rev-vdW-DF2 predicts that cementite-type Pd₃P (remark: not checked against measurements; counts from a falsely ferromagnetic state of an element) has a formation energy from the elements (from solid Pd and black phosphorus) of -0.47 eV atom⁻¹.
GGA-PBEsol predicts that TiN (Fm-3m) (in tension along [211], other stresses relaxed) has a true tensile stress σ at ε = 15% of 43.0 GPa, a true tensile stress σ at ε = 16.2% of 43.4 GPa, a true tensile stress σ at ε = 17.5% of 43.0 GPa, a true tensile stress σ at ε = 18.8% of 42.4 GPa and a true tensile stress σ at ε = 20% of 41.2 GPa.
r²SCAN gives interstitial H in loosely packed, low-density amorphous InGaZnO₄ (5.53 g/cm³) (Ga–H–Ga bridge in charge state -1, bonds of 1.67 and 1.97 Å, min. H···O separation 2.48 Å) (remark: a learned potential made the glass; this method's wavenumbers just missed their lab check) a largest harmonic wavenumber of the hydrogen vibrations of 1540 1/cm and a QTAIM charge of H of -0.48 e.
r²SCAN+rVV10 predicts that one HCl molecule in hydrogenated a-SiCN containing 39 atom % H (Si₃₆N₂₂C₂₈H₅₄ supercell) (saddle point at one cell's diffusion bottleneck, centred 1.8 Å from the closest atom of the pristine glass, with a shortest contact of 1.83 Å (H–H)) (remark: the glass is a bond-switching model; for the intact gas, which may also react with the glass; what the saddle joins is unconfirmed; the top is approximate, as no saddle converged) has a QTAIM charge of the molecule of -0.03 e, a length of the intramolecular bond (r_intra) of 1.297 Å, a max. glass-atom displacement of 1.34 Å and a ΔE_strain of the amorphous host of 0.30 eV.
HSE predicts that N on O's site next to interstitial H in alpha-quartz SiO2 (P3221) (charge -1, spin 1/2, about C1 symmetry, nucleus: O with 2 Si at 1.60 to 1.62 Å, 3.63 Å from the atom with the most spin) (remark: this charge is never the stable one) has a PAW-sphere p spin population of the atom of 0.001 electrons.
r²SCAN on r²SCAN+rVV10 geometries predicts that a Ti atom (bonded to 4 Cl, and to O of the surface) of intact adsorbed TiCl4 on hydroxylated MgO(111), with 13.1 bridging OH per nm² (coverage 1.09 per nm²) (remark: a bond of the surface opens; less sure, as electrons probably drifted into a level that the hole pulls down) has a Ti Bader charge (core-hole state, incl. hole charge) of 1.85 e and an increase in the adsorbate's Bader electron population with the core hole (an overestimate of the charge transfer) of 0.43.
rev-vdW-DF2//r²SCAN+rVV10 predicts that the reaction O-H* + HfCp(NMe2)3 → O-Hf(C5H5)(NMe2)2* + HNMe2 (HfCp(NMe2)3 = (cyclopentadienyl)tris(dimethylamido)hafnium) at a full inhibitor layer of bis(dimethylamino)dimethylsilane (bound by SiMe2(NMe2)2 + H* → SiC4H12N* + C2H7N; 1.7 per nm²), less one molecule per cell, on a-HfO₂ slab with 6.7 surface OH per nm² (cell footprint 1.19 nm²) (remark: not checked against measurements; one patch of a glass that a learned potential made) has an E(adsorbed products) − E(separated reactants) of -1.12 eV and a ΔE, separated reactants → separated products of -0.97 eV.
a collision-limit estimate on ωB97M-V//PBE0-D3(BJ) predicts that the gas-phase reaction AlCl2(NMe2) → AlCl(NMe2) + Cl (remark: not checked against measurements) has an upper limit of log10 k∞ (k∞ in s⁻¹) at 200 °C of -38.5, an upper limit of log10 k∞ (k∞ in s⁻¹) at 300 °C of -28.8 and an upper limit of log10 k∞ (k∞ in s⁻¹) at 400 °C of -22.0.